Computed values

1. wurtzite GaN, B at the Ga position complexed with Be in an interstitial position (B_{Ga}–Beᵢ), charge 0, atom: Be with 2 N at 1.64 to 1.66 Å, 1 B at 2.00 Å and 1 Ga at 2.09 Å, part of the defect: r2SCAN ΔSCF (remark: such values missed their lab check, which had only other elements) Be 1s core-level shift with respect to Be_Ga in the -1 charge state -0.16 eV